Relaxed structures from a DFT study of Si on In's site at the P core of the perfect 60° dislocation in InP (F-43m)

They can include metastable forms and reference structures, such as a clean host or a free molecule. Learned potentials proposed many of the starting structures, and made any amorphous part.

The defect in the dipole's cell (In287P288Si, charge -1), relaxed in r2SCAN:
576
Lattice="19.6787 -20.5315 -0.9592 23.5939 20.5315 0.4259 0 0 16.707" pbc="T T T"
P 23.925 -3.852 -0.072
In 19.055 -2.98 -0.076
In 26.341 -2.998 -0.067
P 16.715 -3.893 0.034
P 21.714 -7.26 0.12
P 29.095 -7.197 0.13
In 24.123 -6.413 0.084
P 31.579 -3.571 0.086
P 21.504 -17.531 0.21
In 23.959 -16.657 0.197
P 24.136 -14.093 0.22
In 26.588 -13.27 0.223
P 26.647 -10.684 0.186
In 21.782 -9.82 0.197
In 29.084 -9.81 0.211
In 16.921 -6.429 0.207
In 31.524 -6.225 0.189
P 11.416 -0.596 0.247
In 16.802 -16.682 0.271
P 16.949 -14.127 0.339
In 19.345 -13.244 0.262
P 19.38 -10.687 0.261
In 14.631 -9.859 0.399
P 14.563 -7.329 0.406
In 34.204 -2.896 0.412
P 12.249 -10.714 0.534
In 12.042 -3.036 0.527
P 42.137 -0.462 0.586
In 37.465 0.438 0.617
In 9.814 -6.575 0.699
P 35 -0.412 0.694
P 7.419 -7.328 0.762
P 37.998 2.961 0.771
In 5.43 -2.924 0.942
In 33.444 4.061 0.941
In 35.857 7.298 0.889
P 9.725 -4.048 1.021
P 33.44 6.57 1.003
P 5.99 -0.431 1.131
In 8.503 0.315 1.135
In 1.306 0.472 1.106
P 31.088 3.181 1.071
In 31.023 10.68 1.108
P 9.201 2.818 1.207
In 28.66 7.355 1.176
P 28.626 9.883 1.208
In 11.787 3.575 1.279
P 11.772 6.226 1.252
P 26.312 6.427 1.3
In 14.188 7.194 1.316
P 14.213 9.811 1.254
P 21.497 9.812 1.34
In 16.648 10.667 1.322
In 23.892 10.696 1.306
P 16.736 13.252 1.325
P 23.974 13.254 1.349
In 26.365 14.156 1.3
P 16.86 2.945 1.438
In 26.447 3.879 1.353
P 19.12 6.383 1.377
In 21.523 7.249 1.366
In 19.181 14.094 1.366
P 19.424 16.657 1.436
P 26.621 16.702 1.425
In 21.877 17.546 1.438
P 14.914 -0.572 1.461
P 24.108 2.956 1.463
In 19.268 3.818 1.467
In 17.259 0.399 1.623
P 22.158 -0.468 1.712
P 29.316 -0.425 1.707
In 24.525 0.421 1.702
P 20.275 -3.854 2.037
In 22.66 -2.995 1.993
In 31.418 0.85 2.022
P 27.673 -3.807 2.057
In 15.525 -3.01 2.105
In 30.124 -2.907 2.114
P 25.377 -7.252 2.185
In 20.495 -6.404 2.203
In 27.802 -6.384 2.201
In 20.345 -16.66 2.306
P 20.521 -14.102 2.346
In 22.94 -13.235 2.31
P 22.992 -10.67 2.287
P 30.283 -10.736 2.312
In 25.419 -9.827 2.267
P 18.115 -7.281 2.298
P 32.738 -7.169 2.301
P 17.928 -17.57 2.351
In 15.805 -13.241 2.439
In 18.195 -9.828 2.356
P 15.811 -10.701 2.478
In 13.39 -6.506 2.511
In 35.21 -6.388 2.451
P 13.249 -3.986 2.519
P 35.408 -3.81 2.507
In 11.055 -9.93 2.639
In 37.921 -2.999 2.569
P 11.038 -7.418 2.714
P 38.562 -0.484 2.698
In 41.008 0.43 2.681
In 34.047 0.678 2.825
In 6.352 -6.411 2.873
In 36.945 3.921 2.874
P 6.635 -3.827 2.997
Si 8.828 -3.243 2.961
P 34.553 3.164 3.009
P 37.01 6.45 2.967
In 32.257 7.367 3.108
P 9.405 -0.988 3.21
P 2.436 -0.419 3.193
In 4.892 0.479 3.232
P 5.46 2.997 3.246
In 29.913 4.044 3.17
P 29.867 6.555 3.249
P 32.222 9.883 3.18
In 7.978 3.774 3.266
P 8.107 6.358 3.275
In 10.573 7.174 3.324
In 13.012 10.739 3.326
In 27.469 10.754 3.309
In 13.51 0.222 3.409
P 13.132 2.802 3.389
P 27.642 3.011 3.445
P 15.451 6.346 3.42
In 25.121 7.293 3.392
P 17.868 9.801 3.415
P 25.091 9.849 3.386
In 20.286 10.664 3.428
P 27.538 13.305 3.372
In 22.792 14.116 3.441
In 15.552 3.758 3.497
In 22.9 3.841 3.539
P 22.744 6.399 3.456
In 17.873 7.223 3.456
P 20.377 13.231 3.45
P 23.036 16.673 3.519
In 25.449 17.597 3.495
P 20.521 2.963 3.573
P 18.537 -0.465 3.752
P 25.757 -0.476 3.823
In 20.913 0.42 3.766
In 28.077 0.495 3.759
P 23.925 -3.853 4.106
In 19.051 -2.978 4.107
In 26.341 -2.999 4.111
P 16.706 -3.885 4.222
P 21.713 -7.26 4.299
P 29.095 -7.197 4.307
In 24.123 -6.413 4.262
P 31.58 -3.571 4.264
P 11.319 -0.723 4.321
P 21.505 -17.531 4.39
In 23.96 -16.656 4.38
P 24.136 -14.093 4.399
In 26.589 -13.271 4.399
In 19.344 -13.243 4.442
P 19.38 -10.687 4.441
P 26.647 -10.684 4.362
In 21.782 -9.82 4.375
In 29.084 -9.81 4.386
In 16.92 -6.422 4.387
In 31.524 -6.225 4.365
In 16.802 -16.681 4.45
P 16.948 -14.126 4.519
In 14.63 -9.859 4.579
P 14.563 -7.328 4.594
In 12.06 -3.131 4.6
In 34.206 -2.897 4.589
P 12.245 -10.71 4.719
In 9.815 -6.638 4.786
P 9.727 -4.107 4.809
P 42.136 -0.461 4.764
In 37.468 0.438 4.795
P 35.005 -0.414 4.872
P 7.41 -7.341 4.952
P 37.998 2.961 4.951
In 5.43 -2.907 5.092
In 33.444 4.062 5.119
In 35.856 7.302 5.072
P 31.087 3.182 5.247
P 33.44 6.571 5.181
P 6.049 -0.427 5.313
In 8.599 0.32 5.312
In 1.306 0.471 5.287
P 9.217 2.839 5.335
In 31.014 10.669 5.283
In 11.798 3.596 5.45
P 11.776 6.238 5.426
In 28.657 7.348 5.35
P 14.215 9.814 5.428
P 28.619 9.875 5.385
In 26.446 3.876 5.528
P 26.309 6.424 5.476
In 14.193 7.199 5.491
In 21.522 7.248 5.541
P 21.497 9.812 5.514
In 16.65 10.669 5.497
In 23.892 10.697 5.479
P 16.737 13.254 5.501
P 23.975 13.255 5.517
In 19.182 14.095 5.541
In 26.367 14.159 5.47
P 26.621 16.707 5.542
P 14.886 -0.565 5.627
P 16.858 2.942 5.616
P 24.107 2.955 5.639
In 19.266 3.815 5.643
P 19.119 6.381 5.553
P 19.424 16.658 5.613
In 21.878 17.547 5.616
In 17.243 0.393 5.788
P 22.157 -0.47 5.888
P 29.315 -0.425 5.883
In 24.524 0.419 5.878
P 20.273 -3.855 6.216
P 27.672 -3.808 6.234
In 22.658 -2.997 6.171
In 31.418 0.849 6.192
In 15.466 -3.01 6.275
In 30.124 -2.907 6.291
In 25.419 -9.827 6.444
P 25.377 -7.252 6.362
In 20.493 -6.405 6.382
In 27.803 -6.385 6.378
P 17.928 -17.57 6.531
In 20.346 -16.661 6.486
P 20.521 -14.103 6.525
In 22.94 -13.235 6.489
P 22.992 -10.67 6.465
P 30.284 -10.734 6.487
In 18.192 -9.826 6.534
P 18.111 -7.279 6.477
P 32.739 -7.168 6.477
In 15.805 -13.238 6.619
In 35.211 -6.387 6.627
P 15.808 -10.699 6.659
In 13.367 -6.493 6.689
P 13.177 -3.975 6.69
P 35.409 -3.809 6.684
In 37.922 -2.999 6.747
In 11.04 -9.89 6.81
P 11.002 -7.37 6.875
P 38.562 -0.483 6.878
In 41.009 0.43 6.86
In 34.045 0.677 6.999
In 6.286 -6.451 7.062
In 8.769 -3.169 7.066
In 36.944 3.921 7.053
P 37.009 6.451 7.147
P 6.383 -3.917 7.172
P 34.552 3.163 7.185
In 29.913 4.043 7.348
In 32.257 7.372 7.284
P 2.456 -0.425 7.363
In 4.916 0.469 7.404
P 5.473 2.991 7.421
In 7.993 3.76 7.431
P 8.113 6.351 7.443
P 29.867 6.555 7.425
P 32.218 9.887 7.357
P 9.535 -0.748 7.452
In 10.574 7.178 7.501
In 13.014 10.741 7.502
In 27.444 10.721 7.488
In 13.577 0.264 7.624
P 13.146 2.836 7.564
P 27.641 3.01 7.621
P 15.459 6.363 7.597
P 22.735 6.389 7.632
In 17.88 7.232 7.632
In 25.111 7.278 7.569
P 17.872 9.808 7.59
P 25.069 9.829 7.563
In 20.29 10.667 7.603
P 20.382 13.234 7.624
P 27.486 13.26 7.551
In 22.797 14.117 7.613
P 20.516 2.959 7.749
In 15.563 3.779 7.674
In 22.896 3.833 7.715
P 23.057 16.672 7.684
In 25.482 17.589 7.651
P 18.526 -0.465 7.921
In 20.906 0.415 7.938
In 28.077 0.495 7.935
P 25.757 -0.477 8
P 23.923 -3.854 8.284
In 19.03 -2.98 8.276
In 26.339 -3 8.288
In 24.122 -6.415 8.44
P 16.68 -3.883 8.384
P 31.581 -3.571 8.441
P 26.65 -10.687 8.536
P 21.712 -7.26 8.477
P 29.096 -7.196 8.484
In 31.526 -6.224 8.542
P 21.513 -17.538 8.563
In 16.801 -16.679 8.629
In 23.97 -16.661 8.554
P 24.14 -14.096 8.573
In 26.593 -13.275 8.569
In 19.343 -13.242 8.62
P 19.378 -10.686 8.619
In 21.78 -9.82 8.553
In 29.085 -9.809 8.563
In 16.904 -6.419 8.56
P 11.428 -0.641 8.579
P 16.947 -14.124 8.698
In 14.62 -9.849 8.756
P 14.545 -7.318 8.77
In 12.059 -3.086 8.823
In 34.207 -2.896 8.767
P 12.233 -10.694 8.886
P 42.146 -0.465 8.936
In 9.824 -6.62 9.005
P 35 -0.411 9.049
In 37.464 0.44 8.973
P 7.414 -7.34 9.126
P 9.797 -4.133 9.132
P 37.996 2.965 9.13
In 35.85 7.316 9.244
In 5.372 -2.929 9.287
In 33.444 4.063 9.295
P 31.087 3.181 9.424
P 33.438 6.572 9.357
P 6.049 -0.448 9.491
In 8.578 0.382 9.513
In 1.319 0.462 9.457
P 9.218 2.888 9.536
In 28.656 7.345 9.528
In 31.013 10.675 9.463
In 11.803 3.608 9.629
P 11.78 6.249 9.604
P 14.217 9.821 9.606
P 28.618 9.871 9.562
In 26.445 3.873 9.705
P 19.12 6.384 9.731
P 26.308 6.42 9.653
In 14.196 7.208 9.669
In 21.522 7.247 9.718
P 21.491 9.81 9.692
In 16.653 10.673 9.674
In 23.886 10.692 9.658
P 23.96 13.249 9.697
P 16.74 13.256 9.677
In 19.185 14.096 9.716
In 26.35 14.151 9.653
P 26.567 16.699 9.746
P 14.923 -0.558 9.824
P 16.863 2.95 9.793
P 24.105 2.952 9.815
In 19.269 3.82 9.82
P 19.434 16.657 9.785
In 21.892 17.543 9.783
In 17.268 0.404 9.976
P 22.153 -0.47 10.062
P 29.316 -0.425 10.06
In 24.521 0.416 10.053
In 22.648 -2.998 10.344
P 20.259 -3.854 10.386
P 27.673 -3.808 10.41
In 31.418 0.85 10.375
P 25.379 -7.256 10.538
In 15.494 -3.007 10.47
In 30.124 -2.907 10.468
P 22.994 -10.672 10.64
In 25.423 -9.832 10.621
In 20.485 -6.403 10.556
In 27.803 -6.386 10.555
P 17.932 -17.574 10.703
In 20.351 -16.665 10.657
P 20.525 -14.106 10.699
In 22.943 -13.236 10.662
P 30.286 -10.728 10.666
In 18.186 -9.822 10.709
P 18.101 -7.275 10.651
P 32.742 -7.165 10.655
In 15.8 -13.231 10.795
P 15.8 -10.69 10.836
In 35.215 -6.386 10.804
In 13.361 -6.478 10.875
P 13.211 -3.958 10.892
P 35.417 -3.808 10.86
In 37.933 -3.001 10.922
In 11.047 -9.904 11.002
P 38.566 -0.485 11.05
In 41.013 0.426 11.03
P 11.013 -7.394 11.079
In 6.287 -6.447 11.229
In 34.047 0.681 11.179
In 36.941 3.933 11.229
In 8.787 -3.181 11.288
P 37.002 6.465 11.322
P 6.39 -3.915 11.353
P 34.551 3.167 11.363
P 2.452 -0.428 11.544
In 29.912 4.043 11.524
In 32.255 7.37 11.462
P 32.219 9.884 11.534
P 9.537 -0.742 11.629
In 4.916 0.463 11.573
P 5.477 2.989 11.599
In 7.991 3.789 11.622
P 8.111 6.372 11.628
P 29.866 6.554 11.603
P 13.146 2.84 11.74
In 10.577 7.184 11.68
In 25.112 7.278 11.746
P 25.069 9.828 11.74
In 13.015 10.745 11.68
In 27.444 10.721 11.662
P 27.487 13.259 11.727
In 13.562 0.266 11.785
P 27.641 3.009 11.798
P 15.458 6.364 11.774
P 22.736 6.39 11.81
In 17.879 7.232 11.81
P 17.869 9.808 11.769
In 20.287 10.666 11.782
P 20.375 13.232 11.804
In 22.789 14.114 11.795
In 25.45 17.589 11.85
P 20.518 2.96 11.927
In 15.563 3.78 11.85
In 22.898 3.834 11.893
P 23.034 16.669 11.872
P 18.539 -0.464 12.107
In 20.915 0.417 12.119
In 28.075 0.493 12.111
P 25.755 -0.477 12.176
P 23.922 -3.854 12.454
In 19.039 -2.98 12.462
In 26.338 -3 12.462
P 21.711 -7.261 12.647
In 24.121 -6.415 12.612
P 16.691 -3.881 12.583
P 31.582 -3.571 12.617
P 21.512 -17.538 12.74
In 23.968 -16.658 12.726
P 26.649 -10.687 12.719
In 21.781 -9.82 12.725
In 29.085 -9.81 12.742
P 29.096 -7.197 12.661
In 16.905 -6.417 12.742
In 31.526 -6.224 12.719
In 16.803 -16.682 12.799
P 24.139 -14.095 12.751
In 26.592 -13.275 12.759
In 19.345 -13.243 12.79
P 19.379 -10.687 12.789
P 11.425 -0.63 12.769
P 16.949 -14.127 12.867
In 14.618 -9.84 12.938
In 34.209 -2.896 12.94
P 14.543 -7.308 12.956
In 12.059 -3.078 13.009
P 12.233 -10.689 13.085
P 42.139 -0.464 13.115
In 37.47 0.439 13.144
In 9.827 -6.607 13.189
P 35.007 -0.413 13.224
P 7.418 -7.337 13.296
P 37.998 2.963 13.299
P 9.8 -4.122 13.385
In 35.851 7.32 13.431
In 5.374 -2.932 13.458
In 33.444 4.066 13.474
P 33.439 6.575 13.535
In 1.309 0.464 13.631
P 31.087 3.186 13.602
In 31.016 10.678 13.637
P 6.04 -0.449 13.67
In 8.562 0.388 13.67
P 9.214 2.889 13.719
In 28.658 7.347 13.705
P 28.62 9.873 13.737
In 11.801 3.605 13.805
P 11.779 6.247 13.781
P 26.31 6.422 13.83
In 14.194 7.207 13.846
P 14.217 9.82 13.783
In 23.886 10.692 13.835
In 26.351 14.151 13.826
In 26.447 3.875 13.882
P 19.119 6.383 13.907
In 21.521 7.247 13.895
P 21.492 9.809 13.87
In 16.652 10.673 13.852
P 23.961 13.249 13.876
P 16.739 13.256 13.856
In 19.185 14.096 13.898
P 26.569 16.698 13.929
P 14.921 -0.562 13.992
P 16.862 2.947 13.97
P 24.107 2.954 13.993
In 19.268 3.819 13.997
P 19.433 16.657 13.971
In 21.891 17.543 13.977
P 22.158 -0.47 14.243
P 29.315 -0.424 14.236
In 17.265 0.4 14.154
In 24.525 0.419 14.232
In 22.661 -2.997 14.52
In 31.419 0.851 14.544
P 20.277 -3.856 14.562
P 27.672 -3.807 14.585
In 30.124 -2.906 14.643
P 25.377 -7.252 14.714
In 20.493 -6.406 14.731
In 27.802 -6.384 14.731
In 15.477 -3.005 14.659
In 20.346 -16.661 14.831
In 22.94 -13.235 14.839
P 22.992 -10.67 14.816
P 30.284 -10.736 14.844
In 25.419 -9.827 14.797
P 18.113 -7.282 14.823
P 32.739 -7.168 14.832
P 17.929 -17.571 14.879
P 20.521 -14.103 14.874
In 18.194 -9.828 14.883
In 15.806 -13.24 14.967
P 15.81 -10.7 15.004
In 35.211 -6.388 14.982
P 35.408 -3.809 15.037
In 13.359 -6.462 15.06
P 13.18 -3.941 15.106
In 37.921 -2.999 15.099
In 11.042 -9.874 15.194
P 38.563 -0.483 15.228
In 41.009 0.429 15.209
P 11.001 -7.354 15.287
In 6.289 -6.45 15.395
In 34.046 0.677 15.351
In 36.945 3.919 15.402
P 6.394 -3.917 15.532
In 8.776 -3.15 15.519
P 34.553 3.163 15.538
P 37.011 6.449 15.493
In 32.259 7.376 15.64
P 2.436 -0.424 15.721
In 4.887 0.475 15.733
In 29.914 4.047 15.704
P 32.222 9.892 15.711
P 9.54 -0.724 15.791
P 5.468 2.991 15.776
In 7.99 3.76 15.817
P 8.111 6.35 15.814
P 29.869 6.559 15.782
In 27.447 10.723 15.837
P 13.144 2.835 15.917
In 10.574 7.174 15.86
In 25.113 7.279 15.922
P 17.871 9.807 15.946
P 25.072 9.83 15.917
In 13.013 10.74 15.858
P 27.489 13.262 15.902
In 13.566 0.263 15.953
P 27.642 3.013 15.976
In 15.561 3.778 16.026
P 15.457 6.362 15.951
P 22.737 6.391 15.987
In 17.879 7.231 15.987
In 20.29 10.667 15.96
P 20.381 13.233 15.983
In 22.796 14.117 15.975
In 25.482 17.585 16.047
P 20.518 2.96 16.104
In 22.898 3.835 16.069
P 23.056 16.672 16.061
P 18.538 -0.466 16.285
In 20.914 0.418 16.297
In 28.079 0.498 16.289
P 25.759 -0.475 16.354
